{"compound": "substitutional yttrium at the Hf site in the 180° polarization domain wall lying on (010) in Pca2_1 Hf0.5Zr0.5O2", "system": "in-register polar layers, tetragonal pattern unchanged, c-axis alternating cation layers, biaxial strain -1% normal to the polar axis, defect charge -1, non-polar parent-cell position (0, 0, 0), 1 defect/53 Å² of wall, oxygen not leaving its cation tetrahedron as the wall moves", "method": "LDA on r2SCAN+rVV10 geometries", "remark": "not checked against measurements; may be far too low, as this method favours a form midway through the step", "pristine-wall migration barrier for the same area of wall [eV]": 0.025}
{"compound": "Fe in place of Zn at the 180° domain wall on (21-30) in wurtzite ZnO", "system": "an IDB* with a kink every 2½ cells, whose step moves those kinks, charge +1, one defect per 89 Å² of wall", "method": "LDA on r2SCAN+rVV10 geometries", "remark": "not checked against measurements", "pristine-wall migration barrier for the same area of wall [eV]": 0.524}
{"compound": "Zr dopant on the Al sublattice at the (21-30)-plane 180° domain wall in wurtzite AlN", "system": "stepped IDB* (a kink each 2½ cells), propagating through movement of those kinks, net defect charge +1, one defect in each 123 Å² of wall", "method": "HSE06 on r2SCAN+rVV10 geometries", "remark": "not checked against measurements", "pristine-wall migration barrier for the same area of wall [eV]": 1.497}
{"compound": "Mg in place of Hf at the 180° domain wall on (100) in polar orthorhombic (Pca21) HfO2", "system": "with the tetragonal pattern kept and the polar layers in register, charge -2, defect at (0, 0, 0) of the non-polar parent's cell, one defect per 51 Å² of wall, wall moving with oxygen staying in its cation tetrahedron", "method": "HSE06 on r2SCAN+rVV10 geometries", "remark": "not checked against measurements; depends on the cell's width", "pristine-wall migration barrier for the same area of wall [eV]": 0.337}
{"compound": "Mn in place of Ti paired with a vacancy of O at the 180° domain wall on (100) in tetragonal BaTiO3", "system": "with a and b clamped to SrTiO3, charge 0, defect at (0.5, 0.5, 0.5) and (0.5, 0.5, 0) of the non-polar parent's cell, one defect per 65 Å² of wall, wall moving held flat", "method": "PBEsol on r2SCAN+rVV10 geometries", "remark": "not checked against measurements", "pristine-wall migration barrier for the same area of wall [eV]": 0.335}